Simulation summary

PET-MAD-S 1.6 (machine-learned potential) predicts that In9Cu3SrBa2 (Fmm2, #42) has a bulk modulus K of 51 GPa.

HSE06 gives MgCu2GeTe4 (I-4, #82) a calculated E_gap of 0.67 eV.

HLE16 predicts that Ni2ZnBr6 (P-31m, #162) (on the lattice of CdNi2Br6) (remark: doubtful) has a directionally averaged hole effective mass (harmonic mean) of 2.693 m0.

HSE06+BSE gives carbon disulphide (P4_2/mnm, #136) (at 2 GPa) a lowest direct exciton binding energy of 1.609 eV and a lowest dipole-allowed exciton energy of 2.055 eV.